First-principles data

r2SCAN-D4//ωB97X-D3(BJ) gives an intermediate of the gas-phase reaction SiCl(CH3)3 + Si(NH2)(OSiH3)3 → Si(CH3)3(NHSi(OSiH3)3) + HCl (singlet, whose only reacting bonds are the old H-N and the new Si-N; second reactant: a molecular model of an amino group on oxide; surface modeled: silicon oxynitride) (remark: not checked against measurements) an enthalpy at 298 K relative to the separated reactants of 14.3 kJ/mol.
ωB97M-V//ωB97X-D3(BJ) gives the gas-phase adduct of WF6 with SiH3N(CH3)2 preceding ligand exchange to W(N(CH3)2)F5 and SiH3F (singlet) (remark: not checked against measurements) an enthalpy at 298 K relative to the separated reactants of -26.0 kJ/mol.
PBE0-D3(BJ)//ωB97X-D3(BJ) predicts that an intermediate of the gas-phase ligand exchange TiCl4 + Al(N(CH3)2)3 → Ti(N(CH3)2)Cl3 + Al(N(CH3)2)2Cl (singlet, with both the old and the new bonds) (remark: not checked against measurements) has an enthalpy at 298 K relative to the separated reactants of -125.9 kJ/mol.
r2SCAN-D4//ωB97X-D3(BJ) gives the product complex of the gas-phase reaction CoCp(CO)2 + C6H5OH → Co(OC6H5)(CO)2 + CpH (singlet; second reactant: a molecular model of a phenolic hydroxyl; surface modeled: an oxidised carbon mask, or a resist) (remark: not checked against measurements) an enthalpy at 298 K relative to the separated reactants of 92.8 kJ/mol.